At the HSE06+D3(BJ)//r2SCAN+rVV10 level, the Al_6 cluster on α-Al<sub>2</sub>O<sub>3</sub>(0001) hydroxylated with 15.3 bridging OH per nm² (lowest form found, unreacted with the surface) (remark: the same calculation in r2SCAN+rVV10 missed its lab check; rests on an intact structure that is metastable against reacting with the surface) shows an E<sub>b</sub>/n relative to isolated adatoms (positive = attractive) of 1.13 eV, an E<sub>b</sub> = (E<sub>slab</sub> + n E<sub>atom</sub> − E<sub>cluster</sub>/slab)/n of 2.57 eV and a fragmentation energy into adsorbed clusters of 4 and 2 atoms of 3.06 eV. According to PBEsol, a 4-atom Ti cluster on bare AlN(10-10) (lowest form found, unreacted with the surface) (remark: the same calculation in r2SCAN+rVV10 missed its lab check; the flat form isn't level) has an E<sub>b</sub>/n relative to isolated adatoms (positive = attractive) of 0.56 eV, an E<sub>detach</sub> (one atom to an isolated adatom) of 0.81 eV, a formation energy per metal atom (reference: bulk metal) of 0.90 eV and an E<sub>b</sub> = (E<sub>slab</sub> + n E<sub>atom</sub> − E<sub>cluster</sub>/slab)/n of 4.92 eV. At the rev-vdW-DF2 level, a 4-atom Co cluster on monolayer WSe2 (lowest form found, unreacted with the surface) (remark: the same calculation in r2SCAN+rVV10 missed its lab check; rests on an intact structure that is metastable against reacting with the surface; a cluster changed between flat and heaped in this method; the flat form isn't level) shows an E<sub>b</sub>/n relative to isolated adatoms (positive = attractive) of 0.76 eV, an E<sub>detach</sub> (one atom to an isolated adatom) of 1.45 eV, a formation energy per metal atom (reference: bulk metal) of 2.33 eV, an E<sub>b</sub> = (E<sub>slab</sub> + n E<sub>atom</sub> − E<sub>cluster</sub>/slab)/n of 2.84 eV and a fragmentation energy into adsorbed clusters of 2 and 2 atoms of 0.98 eV. At the r2SCAN+rVV10 level, a 5-atom Cu cluster on β-Si3N4(0001) with 6.0 Si-H and 6.0 NH per nm² (lowest form found, unreacted with the surface) (remark: this method missed its lab check; rests on an intact structure that is metastable against reacting with the surface) shows an E<sub>b</sub>/n relative to isolated adatoms (positive = attractive) of 1.37 eV, an E<sub>detach</sub> (one atom to an isolated adatom) of 1.77 eV, a formation energy per metal atom (reference: bulk metal) of 1.87 eV, an E<sub>b</sub> = (E<sub>slab</sub> + n E<sub>atom</sub> − E<sub>cluster</sub>/slab)/n of 2.26 eV and a fragmentation energy into adsorbed clusters of 3 and 2 atoms of 1.63 eV. At the r2SCAN+rVV10 level, a supported Rh cluster (4 atoms) on clean TiO<sub>2</sub>(110) in the rutile structure (lowest form found, unreacted with the surface) (remark: this method missed its lab check; depends on the slab's thickness) shows an E<sub>b</sub>/n relative to isolated adatoms (positive = attractive) of 1.03 eV, an E<sub>detach</sub> (one atom to an isolated adatom) of 1.66 eV, a formation energy per metal atom (reference: bulk metal) of 2.11 eV, an E<sub>b</sub> = (E<sub>slab</sub> + n E<sub>atom</sub> − E<sub>cluster</sub>/slab)/n of 3.68 eV and a fragmentation energy into adsorbed clusters of 2 and 2 atoms of 1.59 eV. At the RPBE level, Au_6/TiN(111)-Ti (clean surface, Ti-terminated) (lowest form found, unreacted with the surface) (remark: the same calculation in r2SCAN+rVV10 missed its lab check; a larger cell may hold a lower, longer shape; the program warned about an electronic state; the slab's magnetism may be an artefact) shows an E<sub>b</sub>/n relative to isolated adatoms (positive = attractive) of -0.06 eV and an E<sub>detach</sub> (one atom to an isolated adatom) of -0.09 eV. According to r2SCAN+rVV10, Ni_2 on α-cristobalite SiO<sub>2</sub>(101) with 4.9 F/nm² (lowest form found, unreacted with the surface) (remark: this method missed its lab check; an atom lies within the surface; includes the cost of raising sunken adatoms to the surface; rests on an intact structure that is metastable against reacting with the surface; the flat form isn't level) has an E<sub>b</sub>/n relative to isolated adatoms (positive = attractive) of 0.73 eV and an E<sub>detach</sub> (one atom to an isolated adatom) of 1.46 eV. At the PBEsol level, a supported Ag_5 cluster on bare c-TaN(100) with a distorted substrate (lowest form found, unreacted with the surface) (remark: the same calculation in r2SCAN+rVV10 missed its lab check; a larger cell may hold a lower, longer shape; a soft, vacancy-free slab, unlike the real crystal) shows an E<sub>b</sub>/n relative to isolated adatoms (positive = attractive) of 0.46 eV, an E<sub>detach</sub> (one atom to an isolated adatom) of 0.60 eV, a formation energy per metal atom (reference: bulk metal) of 0.69 eV, an E<sub>b</sub> = (E<sub>slab</sub> + n E<sub>atom</sub> − E<sub>cluster</sub>/slab)/n of 2.40 eV and a fragmentation energy into adsorbed clusters of 3 and 2 atoms of 0.98 eV. According to rev-vdW-DF2, the clean GaN(10-10) surface with an adsorbed Ta_4 cluster (lowest form found, unreacted with the surface) (remark: the same calculation in r2SCAN+rVV10 missed its lab check; rests on an intact structure that is metastable against reacting with the surface; the flat form isn't level) has an E<sub>b</sub>/n relative to isolated adatoms (positive = attractive) of 0.26 eV, an E<sub>detach</sub> (one atom to an isolated adatom) of 1.09 eV, a formation energy per metal atom (reference: bulk metal) of 1.72 eV, an E<sub>b</sub> = (E<sub>slab</sub> + n E<sub>atom</sub> − E<sub>cluster</sub>/slab)/n of 6.54 eV and a fragmentation energy into adsorbed clusters of 2 and 2 atoms of 2.53 eV. According to r2SCAN+rVV10, the clean TaC(100) surface with an adsorbed W_4 cluster (lowest form found, unreacted with the surface) (remark: this method missed its lab check) has an E<sub>b</sub>/n relative to isolated adatoms (positive = attractive) of 2.06 eV, an E<sub>detach</sub> (one atom to an isolated adatom) of 3.69 eV, a formation energy per metal atom (reference: bulk metal) of 2.00 eV, an E<sub>b</sub> = (E<sub>slab</sub> + n E<sub>atom</sub> − E<sub>cluster</sub>/slab)/n of 6.35 eV and a fragmentation energy into adsorbed clusters of 2 and 2 atoms of 3.53 eV. According to r2SCAN+rVV10, W_3 on single-layer MoS<sub>2</sub> (lowest form found, unreacted with the surface) (remark: this method missed its lab check; rests on an intact structure that is metastable against reacting with the surface) has an E<sub>b</sub>/n relative to isolated adatoms (positive = attractive) of 2.02 eV, an E<sub>detach</sub> (one atom to an isolated adatom) of 3.31 eV, a formation energy per metal atom (reference: bulk metal) of 4.41 eV and an E<sub>b</sub> = (E<sub>slab</sub> + n E<sub>atom</sub> − E<sub>cluster</sub>/slab)/n of 3.94 eV. At the r2SCAN+rVV10 level, a cluster of 3 Ir atoms on Ru(0001) precovered with 0.25 ML of O at hcp sites in a (2×2) pattern (lowest form found, including any reaction with the surface) (remark: this method missed its lab check; it reacts with the surface, and a lower structure may well be missing; the slab's magnetism may be an artefact) shows an E<sub>b</sub>/n relative to isolated adatoms (positive = attractive) of 1.17 eV, a formation energy per metal atom (reference: bulk metal) of 1.47 eV and an E<sub>b</sub> = (E<sub>slab</sub> + n E<sub>atom</sub> − E<sub>cluster</sub>/slab)/n of 6.11 eV. According to PBEsol, 3-atom Rh nucleus on a Cu(100) substrate (lowest form found, unreacted with the surface) (remark: the same calculation in r2SCAN+rVV10 missed its lab check) has an E<sub>b</sub>/n relative to isolated adatoms (positive = attractive) of 0.52 eV, an E<sub>detach</sub> (one atom to an isolated adatom) of 0.88 eV, a formation energy per metal atom (reference: bulk metal) of 1.29 eV and an E<sub>b</sub> = (E<sub>slab</sub> + n E<sub>atom</sub> − E<sub>cluster</sub>/slab)/n of 5.38 eV. At the r2SCAN+rVV10 level, a cluster of 3 Al atoms on the bare monoclinic HfO<sub>2</sub>(-111) surface (lowest form found, unreacted with the surface) (remark: this method missed its lab check; rests on an intact structure that is metastable against reacting with the surface) shows an E<sub>b</sub>/n relative to isolated adatoms (positive = attractive) of 0.32 eV and an E<sub>detach</sub> (one atom to an isolated adatom) of 0.74 eV. At the r2SCAN+rVV10 level, a 3-atom Al cluster on Co(0001) (lowest form found, unreacted with the surface) (remark: this method missed its lab check) shows an E<sub>b</sub>/n relative to isolated adatoms (positive = attractive) of 0.18 eV, an E<sub>detach</sub> (one atom to an isolated adatom) of 0.52 eV, a formation energy per metal atom (reference: bulk metal) of -0.36 eV and an E<sub>b</sub> = (E<sub>slab</sub> + n E<sub>atom</sub> − E<sub>cluster</sub>/slab)/n of 4.10 eV. At the rev-vdW-DF2 level, Ir_3 cluster on Ge(100)-(2×1) with H on both dimer atoms, one apiece (lowest form found, including any reaction with the surface) (remark: the same calculation in r2SCAN+rVV10 missed its lab check; it reacts with the surface, and a lower structure may well be missing) shows an E<sub>b</sub>/n relative to isolated adatoms (positive = attractive) of 0.79 eV, a formation energy per metal atom (reference: bulk metal) of 1.25 eV and an E<sub>b</sub> = (E<sub>slab</sub> + n E<sub>atom</sub> − E<sub>cluster</sub>/slab)/n of 6.46 eV. According to PBEsol, a 5-atom Ru cluster on bare TiC(100) (lowest form found, unreacted with the surface) (remark: the same calculation in r2SCAN+rVV10 missed its lab check) has an E<sub>b</sub>/n relative to isolated adatoms (positive = attractive) of 1.04 eV, an E<sub>detach</sub> (one atom to an isolated adatom) of 0.94 eV, a formation energy per metal atom (reference: bulk metal) of 1.46 eV and an E<sub>b</sub> = (E<sub>slab</sub> + n E<sub>atom</sub> − E<sub>cluster</sub>/slab)/n of 6.31 eV. According to HSE06+D3(BJ)//r2SCAN+rVV10, a 2-atom Mn cluster on monolayer WS2 (lowest form found, unreacted with the surface) (remark: the same calculation in r2SCAN+rVV10 missed its lab check; rests on an intact structure that is metastable against reacting with the surface; its magnetic state differs between methods) has an E<sub>b</sub>/n relative to isolated adatoms (positive = attractive) of 0.36 eV, an E<sub>detach</sub> (one atom to an isolated adatom) of 0.72 eV and an E<sub>b</sub> = (E<sub>slab</sub> + n E<sub>atom</sub> − E<sub>cluster</sub>/slab)/n of 0.80 eV. According to r2SCAN+rVV10, a 3-atom gold cluster supported on bare β-Mo<sub>2</sub>N(001) (lowest form found, unreacted with the surface) (remark: this method missed its lab check; the slab's magnetism may be an artefact; the flat form isn't level) has an E<sub>b</sub>/n relative to isolated adatoms (positive = attractive) of -0.19 eV, an E<sub>detach</sub> (one atom to an isolated adatom) of 1.20 eV, a formation energy per metal atom (reference: bulk metal) of 0.02 eV and an E<sub>b</sub> = (E<sub>slab</sub> + n E<sub>atom</sub> − E<sub>cluster</sub>/slab)/n of 3.80 eV. At the PBEsol level, 3-atom W nucleus on a Ta(110) substrate (lowest form found, unreacted with the surface) (remark: the same calculation in r2SCAN+rVV10 missed its lab check) shows an E<sub>b</sub>/n relative to isolated adatoms (positive = attractive) of 0.51 eV, an E<sub>detach</sub> (one atom to an isolated adatom) of 0.96 eV, a formation energy per metal atom (reference: bulk metal) of 1.40 eV and an E<sub>b</sub> = (E<sub>slab</sub> + n E<sub>atom</sub> − E<sub>cluster</sub>/slab)/n of 7.75 eV. At the r2SCAN+rVV10 level, 3-atom Pt nucleus on a Ti(0001) substrate (lowest form found, unreacted with the surface) (remark: this method missed its lab check; the slab's magnetism may be an artefact) shows an E<sub>b</sub>/n relative to isolated adatoms (positive = attractive) of 0.16 eV, an E<sub>detach</sub> (one atom to an isolated adatom) of 0.28 eV, a formation energy per metal atom (reference: bulk metal) of -1.25 eV and an E<sub>b</sub> = (E<sub>slab</sub> + n E<sub>atom</sub> − E<sub>cluster</sub>/slab)/n of 7.36 eV. According to r2SCAN+rVV10, an adsorbed Al3 cluster on fully H-capped 4H-SiC(0001) (one Si–H bond per top-layer Si) (lowest form found, unreacted with the surface) (remark: this method missed its lab check) has an E<sub>b</sub>/n relative to isolated adatoms (positive = attractive) of 1.19 eV, an E<sub>detach</sub> (one atom to an isolated adatom) of 1.98 eV, a formation energy per metal atom (reference: bulk metal) of 2.25 eV and an E<sub>b</sub> = (E<sub>slab</sub> + n E<sub>atom</sub> − E<sub>cluster</sub>/slab)/n of 1.49 eV. At the r2SCAN+rVV10 level, a 3-atom Cu cluster on bare NiAl(110) (lowest form found, unreacted with the surface) (remark: this method missed its lab check) shows an E<sub>b</sub>/n relative to isolated adatoms (positive = attractive) of 0.11 eV, an E<sub>detach</sub> (one atom to an isolated adatom) of 0.21 eV, a formation energy per metal atom (reference: bulk metal) of 0.56 eV and an E<sub>b</sub> = (E<sub>slab</sub> + n E<sub>atom</sub> − E<sub>cluster</sub>/slab)/n of 3.57 eV. At the PBEsol level, a cluster of 4 copper atoms on an octahedrally coordinated (1T) PtSe<sub>2</sub> monolayer (lowest form found, unreacted with the surface) (remark: the same calculation in r2SCAN+rVV10 missed its lab check) shows an E<sub>b</sub>/n relative to isolated adatoms (positive = attractive) of 0.41 eV, a formation energy per metal atom (reference: bulk metal) of 1.51 eV, an E<sub>b</sub> = (E<sub>slab</sub> + n E<sub>atom</sub> − E<sub>cluster</sub>/slab)/n of 2.57 eV and a fragmentation energy into adsorbed clusters of 2 and 2 atoms of 1.08 eV.